formula & case & theory & remark & log10(k$_{f}$/s⁻¹) at 400 °C starting from the adsorbed pre-reaction complex \\
\hline
α-cristobalite SiO2(101) with 4.9 single silanols per nm² & reaction O-AlEt2* + H2O2 → O-AlEt(OOH)* + C2H6 (co-reactant's ligand exchange; following O-H* + AlEt3 → O-AlEt2* + C2H6; the grafted Al is bonded to one O and one OH of the surface), 1.63 nm² cell & transition-state theory on r²SCAN+rVV10 & this method missed its lab check on barriers & 8.6 \\